Crystal & Case & Theory & E$_{HOMO}$ − E$_{vac}$ of the slab before the reaction step [eV] & Energy of the slab's lowest unoccupied state relative to the vacuum level before reaction [eV] & Vacuum-aligned highest occupied eigenvalue of the slab in the final state without any gas-phase product [eV] & Post-reaction slab LUMO (vs. vacuum, any volatile product removed) [eV] \\
\hline
SiO$_{2}$(101) (α-cristobalite, 4.9 single silanols/nm²) & reaction O-H* + Si(OEt)4 + MeNH2 → O-Si(OEt)3* + EtOH + MeNH2 (first ligand exchange), simulation box cross-sectional area: 1.63 nm2 & r²SCAN+rVV10 & -8.31 & -1.60 & -7.03 & -0.87 \\